With HSE06, we obtain for Ru on Zr's site in monoclinic ZrO2 (P21/c) (charge -1, spin 1/2, about C1 symmetry, nucleus: Zr with 7 O at 2.05 to 2.29 Å, 3.33 Å from the atom with the most spin) (remark: not checked against measurements) a ⁹¹Zr nuclear quadrupole coupling constant (NQCC) of -26.4 MHz and a ηQ of 0.09.